{"formula": "NbRbF₆", "sg": "Fm3̄m, #225", "xc": "r²SCAN", "formation enthalpy [eV/atom]": -3.39}
{"formula": "ThOF₂", "sg": "P2₁/m, #11", "xc": "r²SCAN", "calculated electronic band gap [eV]": 5.71}
{"formula": "K₂NH₅", "sg": "Amm2, #38", "xc": "GGA-PBE", "calculated smallest direct band-gap energy Eg,dir [eV]": 3.41}
{"formula": "CdNaRbSe₂", "sg": "Cccm, #66", "xc": "HSE", "calculated electronic band gap [eV]": 2.34}
{"formula": "PtAsP", "sg": "P213", "xc": "r²SCAN", "mean atomic volume [Å^3/atom]": 16.8}
{"formula": "BaAs", "sg": "Pnma, #62", "xc": "GGA-PBE", "formation enthalpy [eV/atom]": -0.98}
{"formula": "Na2Li3(N3)5", "sg": "C2/m", "xc": "PBEsol, on the structure from r²SCAN", "PBEsol high-frequency dielectric constant": 2.68}
{"formula": "Hg₄NaAs₃", "sg": "R3̄m, #166", "xc": "r²SCAN", "shear modulus [GPa]": 15, "E [GPa]": 41}
{"formula": "Mn₂UP₂", "sg": "I4/mmm, #139", "xc": "GGA-PBE", "formation enthalpy [eV/atom]": -0.80}
{"formula": "Co₃P₂O₁₀H₂", "sg": "P1̄, #2", "xc": "PET-OMat, harmonic, on a structure that the potential relaxed and DFT didn't", "lowest zone-center optical phonon frequency (MLIP, imaginary shown as negative) [1/cm]": 130, "ω_max(Γ) (MLIP, no LO-TO splitting) [1/cm]": 3232, "minimum phonon frequency over cell-doubling q-points with a machine-learned interatomic potential (negative values denote imaginary frequencies) [1/cm]": 86, "largest imaginary phonon frequency from a machine-learning potential (given as negative, 0 if none) [1/cm]": 0, "highest phonon frequency from a machine-learned interatomic potential [1/cm]": 3247, "mean phonon frequency ⟨ω⟩ (MLIP) [1/cm]": 610}
{"formula": "BeHPO4·6H2O", "sg": "P1", "xc": "r²SCAN+rVV10", "mean atomic volume [Å^3/atom]": 7.8}
{"formula": "Al₂YLuO₆", "sg": "Pmc2₁, #26", "xc": "GGA-PBE", "mean atomic volume [Å^3/atom]": 10.3}